crystal	space group	theory	result
gadolinium orthotantalate	No. 13	DFT (r2SCAN)	G 74.4 GPa; Young's modulus E 193 GPa; Poisson's ratio (μ) 0.30; density ρ 8.81 g/cm³; K 154 GPa; A^U 0.28
BeCoPt4	No. 123	DFT (r2SCAN)	DOS at the Fermi level (SOC included) 0.59 per eV per atom; cohesion energy calculated with SO coupling 5.18 eV/atom
Ba2GaSn3Zn4	No. 115	DFT (r2SCAN)	barium electric field gradient (Vzz) 3.93 ×10²¹ V/m²; asymmetry parameter of the electric field gradient at Ba 0.32; unsigned quadrupole coupling constant (QCC) of Ba 22.4 MHz; highest Ba NQR frequency 11.4 MHz; gallium electric field gradient (Vzz) -8.57 ×10²¹ V/m²; asymmetry parameter of the electric field gradient at Ga 0.00
Cl6InSnTi	No. 5	r2SCAN+U+rVV10	magnitude of the Ti spin magnetic moment with spin-orbit coupling 0.83 Bohr magnetons; net spin moment with SOC 1.00 μB per formula unit
KBiCuCl6	C2	r2SCAN with spin–orbit coupling	Cu orbital moment for magnetization along the b axis 0.027 Bohr magnetons; m_orb(Cu) for M ∥ [0.70 0 1] 0.027 Bohr magnetons
CrInMgO4	No. 91	r2SCAN+U	K/G 2.73; P-wave velocity VP 7.02 km s⁻¹; transverse speed of sound 3.48 km s⁻¹; Debye-averaged speed of sound 3.91 km s⁻¹; TD 518 K; minimum lattice thermal conductivity 1.5 W/m-K
CaF5Mn	No. 15	r2SCAN+U	energy separation to the next valence band of the same spin 0.00 eV
Al2Ge4Sr3	No. 12	DFT (r2SCAN)	average interband ε₂ between 800 and 2500 nm 22